{"formula": "low-density amorphous form of SiO2", "case": "one Cl2 molecule, min.-energy site, 1 cell, d(center–nearest atom) = 3.26 Å in pristine glass, min. contact d(Cl···O) = 2.95 Å", "xc": "PBE0-D3(BJ) on r2SCAN+rVV10 geometries", "remark": "not checked against measurements; the glass is a bond-switching model", "energy of solution from the gas phase (negative if energetically favourable) [eV]": -0.50}
{"formula": "F⁻ + WH2⁺ (rearranged) ion-pair channel of gas-phase WH2F under electron impact", "xc": "B2GP-PLYP-D3(BJ)//ωB97X-D3(BJ)", "remark": "not checked against measurements", "thermochemical threshold Eth(0 K) [eV]": 10.77}
{"formula": "LiAg2Al", "sg": "No. 225", "xc": "r2SCAN + Boltzmann transport with electron-phonon scattering", "remark": "this method missed its lab check", "phonon-limited electrical resistivity at 295 K [micro-ohm cm]": 4.73, "electron mean free path λ at 295 K, from the ρλ product and the phonon-limited resistivity [nm]": 18.5}
{"formula": "polar orthorhombic (Pca21) HfO2 with Al on 6.25% of the cation sites and compensating vacancies on 1.56% of the O sites", "case": "(001) film at -3% biaxial strain, one quasi-random Hf30Al2O63 cell, single domain, axis 1 the long one and 3 along the polarization as counted from fluorite", "xc": "r2SCAN+rVV10", "remark": "not checked against measurements", "elastic constant C44 [GPa]": 83, "elastic constant C55 [GPa]": 88, "elastic constant C66 [GPa]": 138}
{"formula": "HCHO adsorbed on the (10-12) facet of NbSi2 with Si as the terminating layer", "xc": "RPBE//rev-vdW-DF2", "remark": "the same calculation in rev-vdW-DF2 missed its lab check; the surface itself rearranges", "adsorption energy E_ads (negative = bound) [eV]": -1.10, "formation energy relative to CH4(g), H2O(g) and H2(g) [eV]": 1.27}
{"formula": "adlayer of Cp on Si-terminated CoSi2(111)", "case": "in-plane cell area 1.12 nm²", "xc": "rev-vdW-DF2", "work function Φ at 0.9 nm⁻² [eV]": 4.47, "Δq_Bader per adsorbate (mean, negative for electron gain) at 0.9 nm⁻² [e]": -0.67, "work function Φ at 1.8 nm⁻² [eV]": 4.09, "Δq_Bader per adsorbate (mean, negative for electron gain) at 1.8 nm⁻² [e]": -0.74, "work function Φ at 2.7 nm⁻² [eV]": 3.95, "Δq_Bader per adsorbate (mean, negative for electron gain) at 2.7 nm⁻² [e]": -0.94}
{"formula": "CHCHCHC adsorbed on Co(0001)", "xc": "r2SCAN+rVV10//rev-vdW-DF2", "remark": "the same calculation in rev-vdW-DF2 missed its lab check", "E_f (vs. CH4(g), H2(g)) [eV]": 5.07}
{"formula": "anatase TiO2 co-doped with 1 Pb and 2 Ta on Ti sites per 8 formula units", "case": "lowest-energy config. found, stress σ = 0, s.g. P2", "xc": "r2SCAN+rVV10", "remark": "not checked against measurements", "calculated band gap [eV]": 1.9}
{"formula": "amorphous mixed oxide of indium, gallium and zinc in the atomic proportions 1:2:1", "case": "O atom (bonded to 2 Ga and 1 Zn; 3.23 Å from the defect) at interstitial H (charge +1; as a hydroxyl; nearest metals In at 2.7 Å, Ga at 2.9 Å, In at 2.9 Å, Ga at 3.2 Å and Ga at 3.3 Å)", "xc": "r²SCAN", "remark": "such values missed their lab check; a learned potential made the glass; includes a lasting rearrangement of the glass", "oxygen-17 quadrupolar coupling C_Q [MHz]": 5.78, "quadrupolar asymmetry parameter ηQ": 0.79}
{"formula": "amorphous HfO2 with 6.7 F per nm²", "case": "reaction aniline → NHPh* + H* (by N-H scission), 1.19 nm² cell", "xc": "r2SCAN+rVV10", "remark": "this method missed its lab check on barriers; includes a rearrangement of the surface; one patch of a glass that a learned potential made; the slab has a lower form", "activation energy Ea referenced to the adsorbed state [eV]": 1.19}
{"formula": "Pca2_1 Hf0.5Zr0.5O2 (111) slab in vacuum (5 cation layers)", "case": "c as the polar axis, Hf and Zr alternating plane by plane, 4 O removed from each face of the 45 Å² slab cell with 2 F added for each one", "xc": "one-shot HSE06 on r2SCAN+rVV10 orbitals and geometries", "remark": "not checked against measurements; the k-mesh can miss a band edge", "ionization energy at the positive polar face [eV]": 9.47, "ionisation energy I of the surface with negative bound charge [eV]": 10.16, "Eea (positively polarised face) [eV]": 4.04, "electron affinity χ of the negatively poled surface [eV]": 4.73, "calculated band gap (counting any surface states) [eV]": 5.4}
{"formula": "Ru adatom on the Al/Ru-terminated (110) surface of CsCl-type RuAl", "case": "bulk-terminated surface", "xc": "GGA-PBEsol", "remark": "the same calculation in r2SCAN missed its lab check on pure metals' adatoms; its lowest form is Ru on Al's site plus Al adatom; uses lower magnetic states in which it wasn't relaxed", "migration barrier along [001] [eV]": 1.37, "effective diffusion barrier along [001], formation energy plus migration barrier, stoichiometric crystal at 300 °C [eV]": 2.61, "hopping barrier along [001] measured from the deepest metastable state on the hop path [eV]": 0.98, "migration energy barrier transverse to [001] [eV]": 1.37, "Q⊥ (E_f + Em) for diffusion perpendicular to [001], stoichiometric crystal at 300 °C [eV]": 2.61, "diffusion barrier across [001] measured from the lowest-energy metastable state on the pathway [eV]": 0.98}
{"formula": "Ta(N(CH3)2)3(NH) adsorbed on N-terminated ε-TaN(10-11)", "xc": "optB88-vdW//rev-vdW-DF2", "remark": "the same calculation in rev-vdW-DF2 missed its lab check", "reaction energy to form it from solid tantalum and gaseous CH4, NH3 and H2 [eV]": -0.53}
{"formula": "amorphous Si3N4 with 4.3 NH2 and 4.3 NH per nm²", "case": "C atom (bonded to 3 H and N; one of 8 alike) of intact adsorbed Mo(NMe2)4, coverage 0.86 per nm²", "xc": "r2SCAN on r2SCAN+rVV10 geometries", "remark": "one small patch, and a learned potential made the glass; the surface is metastable, as it has a lower form; partly dissociated, with a bond stretched by over 18%; a bond of the surface opens", "Q_Bader of C (ground state) [e]": 0.33, "Bader charge on core-ionised C, counting the hole's positive charge [e]": -0.81, "increase in the adsorbate's Bader electron population with the core hole (an overestimate of the charge transfer)": 0.12, "difference between the highest and lowest initial-state C 1s shifts of like atoms [eV]": 0.74}
{"formula": "wurtzite AlN with In on 8.33% of the cation sites, with the dopants confined to every second basal plane", "case": "stress-free, Al44In4N48 cell", "xc": "HSE", "remark": "this method missed its lab check", "calculated band gap (counting any defect levels) [eV]": 4.8}
{"formula": "La-substituted GaN in the layered hexagonal phase, kept flat, with La at 16.7% cation-site occupancy", "case": "in-plane lattice fixed to that of wurtzite (0001) at -2% biaxial strain, one Ga40La8N48 special quasirandom structure", "xc": "r2SCAN+rVV10", "mean Bader net atomic charge on gallium [e]": 1.60, "mean Bader net atomic charge on lanthanum [e]": 1.88, "mean Bader net atomic charge on nitrogen [e]": -1.65}
{"formula": "diamond cubic silicon", "case": "substitutional Ta (Ta_Si), q = -1, S = 2/2, without phonon–carrier scattering, n_def = 1×10²⁰ cm⁻³", "xc": "r2SCAN + T-matrix and Boltzmann transport", "remark": "this method missed its lab check on dopants that give free carriers; leaves out scattering by the defect's spin or reorientation", "lattice thermal conductivity κL at 300 K in the mass-only approximation for defect scattering [W/(m K)]": 61.1, "κ_lat at 300 K with the defect modeled as a pure force-constant perturbation [W/(m K)]": 94.8}
{"formula": "the reaction SiHF* → SiH* + F* on Si-terminated MnP-type RhSi(011) (axes b < a < c)", "xc": "RPBE//rev-vdW-DF2", "remark": "not checked against measurements", "reaction energy with each species adsorbed separately [eV]": -0.17}
{"formula": "free-electron attachment to vapor-phase BCl(NH3) releasing one chlorine atom and leaving B(NH3)⁻ as a loosely bound adduct of its fragments", "xc": "CCSD(T)//ωB97X-D3(BJ)", "remark": "not checked against measurements", "thermochemical threshold Eth(0 K) [eV]": 1.22}
{"formula": "orthorhombic Hf0.5Zr0.5O2 between TiN(111) electrodes with 5.6 more O per nm²", "case": "O atom (bonded to 2 Zr at 2.10 to 2.43 Å and 2 Hf at 2.13 to 2.33 Å; 4.0 Å into the orthorhombic Hf0.5Zr0.5O2 from the electrode's outer plane that the polarization points away from) in a stack", "xc": "r2SCAN ΔSCF", "remark": "atoms' shifts narrowly missed their lab check; one small model of the interface; the oxide has a head-to-head domain wall; the shift's zero is unsure by a few tenths of an eV", "O 1s core-level shift (CLS) from the BE averaged over sites in orthorhombic Hf0.5Zr0.5O2 between 3 and 5.5 Å from the metal [eV]": -0.19}
{"formula": "HCO on the γ-TiAl(110) surface terminated by Al", "xc": "RPBE//rev-vdW-DF2", "remark": "the same calculation in rev-vdW-DF2 missed its lab check; some starts fell apart, so it may be short-lived", "formation energy relative to CH4(g), H2O(g) and H2(g) [eV]": 1.69}
{"formula": "reaction 17/2 CoSi2(s) + Co(CH2CHCH2)(CO)3(g) → 19/2 CoSi(s) + 3/2 SiO2(s) + 6 SiC(s) + 5/2 H2(g)", "xc": "rev-vdW-DF2", "remark": "this method missed its lab check, putting depositions too far uphill", "reaction energy without zero-point or thermal corrections [eV]": -11.69, "free energy change of the reaction at 200 °C, 1 bar of each gas [eV]": -11.76, "free energy change of the reaction at 300 °C, 1 bar of each gas [eV]": -11.69, "free energy change of the reaction at 400 °C, 1 bar of each gas [eV]": -11.60}
{"formula": "amorphous InGaO_x (In/Ga = 1/2)", "case": "O atom (bonded to 2 In and 1 Ga; 2.38 Å from the defect) at interstitial H (charge -1; as H on metal; nearest metals In at 1.8 Å, In at 2.0 Å, Ga at 2.8 Å, In at 3.0 Å and In at 3.6 Å)", "xc": "r²SCAN", "remark": "not checked against measurements; a learned potential made the glass; usually not the lowest form at this charge; includes a lasting rearrangement of the glass; without the cell's charged background, about 0.2 eV higher per unit of positive charge; with the core hole its sign may differ", "initial-state O 1s core-level binding energy shift relative to the O average in the defect-free film [eV]": -0.10, "initial-state O 1s core-level shift (CLS) from the same atom's binding energy in the pristine structure [eV]": -0.08}
{"formula": "Al2Ca", "sg": "No. 227", "case": "antisite disorder, LRO parameter 0.01, ordered = 1, random = 0", "xc": "GGA-PBEsol", "remark": "the lattice partly rebuilt itself on relaxing; a cell changed shape, which a film might not allow", "calculated density [g/cc]": 2.25, "volumetric strain with respect to the ideal crystal with an equal number of sites (error bar of at least 0.5 percentage points) [%]": 11.0}